Calculated properties

With r2SCAN meta-GGA, we obtain for Ce2GaSb4As (I4mm, no. 107) (-1.2% biaxial strain in the (001) plane) a mean atomic volume of 25 Å3/atom.
Calculations on Fe3Ni2 (P4/mmm, no. 123) (+2.4% biaxial strain in the (001) plane, other dimensions held) with DFT (PBE) yield an average nearest-neighbor distance ⟨d_NN⟩ of 2.549 Å, a minimum distance from Ni to its nearest neighbors of 2.543 Å and a first-shell Ni bond distance (max.) of 2.556 Å.
With DFT (PBEsol), we obtain for Ti5Mo2C3N4 (Imm2, no. 44) (+3% biaxial strain in the (100) plane, other dimensions held) an average nearest-neighbor distance ⟨d_NN⟩ of 2.137 Å, a minimum distance from C to its nearest neighbors of 2.102 Å and a first-shell C bond distance (max.) of 2.230 Å.
With HSE06@PBE, we obtain for HgInGaTe4 (I-4, no. 82) (+2.25% biaxial strain in the (001) plane) a computed minimum direct band gap of 1.142 eV.
With r2SCAN meta-GGA, we obtain for calcite-type indium borate (R-3c, no. 167) (-1.5% biaxial strain in the (10-10) plane) a computed E_g of 3.7 eV. In the lab, unstrained InBO3 (calcite type, R-3c) shows a band gap of 5.3 eV (powder).
With DFT (PBE), we obtain for β-silicon nitride (started as P63/m) a static dielectric constant ε_0 of 8. In experiments on Si3N4 (P63/m), the static permittivity is 7.9 (β, ceramic, 298 K).
With MACE-MPA-0 (machine-learned potential), we obtain for LiC (Immm, no. 71) (+2% biaxial strain in the (001) plane) a lowest optical-branch frequency at the BZ center (negative for an imaginary mode) of 264.2 cm⁻¹.
Calculations on ZrSn3Se8 (R-3m) with DFT (PBEsol) yield a ρ of 5.707 g/cm³, an average nearest-neighbor distance ⟨d_NN⟩ of 2.700 Å, a lattice parameter along the a axis of 7.651 Å, a unit cell dimension c of 18.59 Å and a Se-site bond length averaged over the 3 nearest neighbours of 2.714 Å.
With DFT (PBE), we obtain for Ge2SeSO6 (Pm) a mean atomic volume of 17 Å3/atom.
With CHGNet 0.3.0 (machine-learned potential), we obtain for cubic perovskite lead metastannate (Pm-3m, no. 221) a compression modulus of 137 GPa.
Calculations on Hf3ZrTi2N6 (C2/m) with PET-OMAD-S (machine-learned potential) yield a mean atomic volume of 11 Å3/atom.
With DFT (PBE), we obtain for Sr2ZrRuO6 (P4/mmm) a density of states within about 0.2 eV of the Fermi energy of 0.465 states/eV per atom and a largest atomic spin magnetic moment of 0.001 μ_B.